vdW-DF-C09 run on BaLaAlO4 in Imma (remark: doubtful: it includes the strain energy of another functional's geometry) finished: formation energy = -3.2 eV per atom
DFT (PBEsol) run on hexagonal Nb-Ru-Co compound NbRuCo in P6_3/mmc finished: formation energy = -0.2 eV per atom